Simulation summary

Formula; Space group; Method; Result
trigonal Rb3CmV2O8; P-3m1; r2SCAN; "n(Rb 4p) per atom summed over filled states 6.0; centre of gravity of the occupied Rb 4p states with respect to the top of the valence band -9.54 eV; occupation number n_6d per Cm atom 1.2; occupied Cm 6d band center relative to the VBM -3.23 eV; occupation number n_5f per Cm atom 7.1; occupied Cm 5f band center relative to the VBM -0.67 eV"
trigonal RbTlPbF6; P312; r2SCAN; "n(Pb 6s) per atom summed over filled states 1.9; centre of gravity of the occupied Pb 6s states with respect to the top of the valence band -4.28 eV; n(Pb 6p) per atom summed over filled states 0.6; centre of gravity of the occupied Pb 6p states with respect to the top of the valence band -2.99 eV; n(F 2p) per atom summed over filled states 5.6; centre of gravity of the occupied F 2p states with respect to the top of the valence band -2.34 eV"
AmTi2O6; C2/m; r2SCAN; "n(Am 6d) per atom summed over filled states 1.2; centre of gravity of the occupied Am 6d states with respect to the top of the valence band -3.77 eV; n(Am 5f) per atom summed over filled states 5.9; centre of gravity of the occupied Am 5f states with respect to the top of the valence band -1.10 eV; n(Ti 3d) per atom summed over filled states 1.9; centre of gravity of the occupied Ti 3d states with respect to the top of the valence band -3.79 eV"
monoclinic Hf8FeCo2; C2/m; r2SCAN; "n(Hf 5d) per atom summed over filled states 3.1; Hf 5d-band center vs. EF (occupied states) -2.00 eV; n(Fe 3d) per atom summed over filled states 6.9; Fe 3d-band center vs. EF (occupied states) -1.76 eV; n(Co 3d) per atom summed over filled states 7.9; Co 3d-band center vs. EF (occupied states) -1.93 eV"
LaYIn4; Imm2; r2SCAN; "n(La 5d) per atom summed over filled states 2.3; La 5d-band center vs. EF (occupied states) -1.80 eV; n(La 4f) per atom summed over filled states 0.1; La 4f-band center vs. EF (occupied states) -1.36 eV; n(Y 4d) per atom summed over filled states 2.0; Y 4d-band center vs. EF (occupied states) -1.64 eV"
tetragonal Y5Co2Zn; I4/mcm; r2SCAN; "n(Y 4d) per atom summed over filled states 2.2; Y 4d-band center vs. EF (occupied states) -1.54 eV; n(Co 3d) per atom summed over filled states 7.9; Co 3d-band center vs. EF (occupied states) -1.99 eV; n(Zn 3d) per atom summed over filled states 9.9; Zn 3d-band center vs. EF (occupied states) -7.04 eV"
LaCu2As2O4Te2; C2/m; r2SCAN; "n(Te 5s) per atom summed over filled states 1.8; Te 5s-band center vs. EF (occupied states) -11.44 eV; n(Te 5p) per atom summed over filled states 4.5; Te 5p-band center vs. EF (occupied states) -2.89 eV"
monoclinic Tl3La2MnS6; C2/m; r²SCAN+rVV10; "n(Mn 3d) per atom summed over filled states 5.2; centre of gravity of the occupied Mn 3d states with respect to the top of the valence band -3.39 eV; n(S 3p) per atom summed over filled states 4.7; centre of gravity of the occupied S 3p states with respect to the top of the valence band -2.49 eV"
triclinic C34H20N2O8; P-1; r²SCAN+rVV10; "n(C 2p) per atom summed over filled states 2.6; centre of gravity of the occupied C 2p states with respect to the top of the valence band -5.82 eV; n(H 1s) per atom summed over filled states 0.6; centre of gravity of the occupied H 1s states with respect to the top of the valence band -6.72 eV; n(O 2p) per atom summed over filled states 4.6; centre of gravity of the occupied O 2p states with respect to the top of the valence band -5.03 eV"
orthorhombic Ta2Mn; Cmcm; r2SCAN; "n(Ta 5d) per atom summed over filled states 4.0; Ta 5d-band center vs. EF (occupied states) -2.42 eV; n(Mn 3d) per atom summed over filled states 5.9; Mn 3d-band center vs. EF (occupied states) -1.79 eV"
tetragonal Ca3ScIn12; P4/mmm; r2SCAN; "n(Sc 3d) per atom summed over filled states 2.0; Sc 3d-band center vs. EF (occupied states) -1.64 eV; n(In 5s) per atom summed over filled states 1.3; In 5s-band center vs. EF (occupied states) -5.22 eV; n(In 5p) per atom summed over filled states 2.1; In 5p-band center vs. EF (occupied states) -2.92 eV"
triclinic IrCu7Zn4; P-1; r2SCAN; "n(Ir 5d) per atom summed over filled states 8.5; Ir 5d-band center vs. EF (occupied states) -2.72 eV; n(Cu 3d) per atom summed over filled states 9.8; Cu 3d-band center vs. EF (occupied states) -3.19 eV; n(Zn 3d) per atom summed over filled states 10; Zn 3d-band center vs. EF (occupied states) -7.78 eV"
monoclinic Mg8Zn2In; C2/m; r2SCAN; "n(Zn 3d) per atom summed over filled states 10; Zn 3d-band center vs. EF (occupied states) -7.67 eV; n(In 5s) per atom summed over filled states 1.7; In 5s-band center vs. EF (occupied states) -5.69 eV; n(In 5p) per atom summed over filled states 3.8; In 5p-band center vs. EF (occupied states) -2.47 eV"
hexagonal SrLa2Ge6; P6/mmm; r2SCAN; "n(La 5d) per atom summed over filled states 2.1; La 5d-band center vs. EF (occupied states) -2.43 eV; n(La 4f) per atom summed over filled states 0.2; La 4f-band center vs. EF (occupied states) -1.40 eV; n(Ge 4s) per atom summed over filled states 1.4; Ge 4s-band center vs. EF (occupied states) -8.58 eV"
orthorhombic C2H2K2N8O5; Pnna; r²SCAN+rVV10; "n(N 2p) per atom summed over filled states 2.9; centre of gravity of the occupied N 2p states with respect to the top of the valence band -5.04 eV; n(H 1s) per atom summed over filled states 0.4; centre of gravity of the occupied H 1s states with respect to the top of the valence band -7.41 eV"
tetragonal Sc2HfCo5B2; P4/mbm; r2SCAN; "n(B 2p) per atom summed over filled states 2.7; B 2p-band center vs. EF (occupied states) -4.10 eV"